Calculated properties

[hybrid DFT (HSE06)] SrZrO3 [#26]: energy at which optical absorption first reaches 10 per micrometre = 5.658 eV, power reflection coefficient at 589 nm = 12.25 %, optical constant n at 589 nm = 2.077, optical constant k at λ = 589 nm = 0.000, optical constant n at 193 nm = 2.720, optical constant k at λ = 193 nm = 0.537
[DFT (r2SCAN)] K2H2SSe [#2]: energy at which optical absorption first reaches 10 per micrometre = 4.553 eV, power reflection coefficient at 589 nm = 8.402 %, optical constant n at 589 nm = 1.816, optical constant k at λ = 589 nm = 0.000, optical constant n at 193 nm = 1.813, optical constant k at λ = 193 nm = 0.470
[DFT (r2SCAN)] Mg5BeS3Te3 [#8]: energy at which optical absorption first reaches 10 per micrometre = 3.990 eV, power reflection coefficient at 589 nm = 16.76 %, optical constant n at 589 nm = 2.386, optical constant k at λ = 589 nm = 0.000, optical constant n at 193 nm = 2.242, optical constant k at λ = 193 nm = 2.025
[hybrid DFT (HSE06)] Mg2CuF8 [C2/m]: energy at which optical absorption first reaches 10 per micrometre = 2.046 eV, power reflection coefficient at 589 nm = 21.47 %, optical constant n at 589 nm = 2.574, optical constant k at λ = 589 nm = 0.581, optical constant n at 193 nm = 0.445, optical constant k at λ = 193 nm = 0.127